DFT results

[DFT (r2SCAN)] MoSi2-type Zr2Pd [I4/mmm, tetragonal]: formation energy from the elements = -0.5 eV per atom
[HSE06+D3] BaSrTeS [R3m, rhombohedral]: formation energy from the elements = -2.2 eV per atom
[hybrid DFT (HSE06)] TiSi2O6 [I-42d, tetragonal]: formation energy from the elements = -3.0 eV per atom
[r2SCAN+rVV10] Mg3HgSe4 [Pm-3m, cubic]: formation energy from the elements = -1.1 eV per atom
[r2SCAN+rVV10] Bi4Sb3Br21 [R-3]: formation energy from the elements = -0.7 eV per atom
[DFT (r2SCAN)] MgMnGa2 [P4/mmm, tetragonal]: formation energy from the elements = -0.1 eV per atom
[DFT (r2SCAN)] Ta4Pt2C3 [P-3m1], no spin: formation energy from the elements = -0.6 eV per atom
[DFT (r2SCAN)] Ti6TlB11 [Pmmn, orthorhombic]: formation energy from the elements = -1.0 eV per atom
[hybrid DFT (HSE06)] AgMn14S14At [C2, monoclinic]: formation energy from the elements = -1.1 eV per atom
[HSEsol] Mg27TeSe26 [F-43m, cubic]: formation energy from the elements = -1.4 eV per atom
[r2SCAN+U] Ba4Cu3O6(SO4) [I-43m, cubic]: formation energy from the elements = -2.0 eV per atom
[DFT (r2SCAN)] Cu3ZnGa2Si5AsP12 [P1, triclinic]: formation energy from the elements = -0.3 eV per atom
[r2SCAN+rVV10] Zn3SnPN5 [P21, monoclinic]: formation energy from the elements = -0.4 eV per atom
[r2SCAN+D4] ZrAs3 [P21/m, monoclinic]: formation energy from the elements = -0.7 eV per atom
[DFT (r2SCAN)] TiTaW6Hg [P4/nmm, tetragonal]: formation energy from the elements = 0.0 eV per atom
[DFT (r2SCAN)] Zr3PbB5 [P-6m2]: formation energy from the elements = -0.9 eV per atom
[DFT (r2SCAN)] lead metatantalate (PbTa2O6) [P-31m, trigonal]: formation energy from the elements = -2.7 eV per atom
[DFT (r2SCAN)] AlB2-type ScZn2: formation energy from the elements = -0.4 eV per atom
[DFT (r2SCAN)] Hf3NbSi6As2 [P-1, triclinic]: formation energy from the elements = -0.6 eV per atom
[DFT (r2SCAN)] Li7Pt2Ag9Sn6 [P3m1, trigonal]: formation energy from the elements = -0.3 eV per atom
[r2SCAN+rVV10] CsSi3P2 [C2/m]: formation energy from the elements = -0.3 eV per atom
[DFT (r2SCAN)] Ti2Re [I4/mmm]: formation energy from the elements = -0.3 eV per atom
[DFT (r2SCAN)] Be4TeO7 [P63mc, hexagonal]: formation energy from the elements = -2.4 eV per atom
[r2SCAN+rVV10] CuCo4Pd2Te12 [C2/m, monoclinic]: formation energy from the elements = -0.2 eV per atom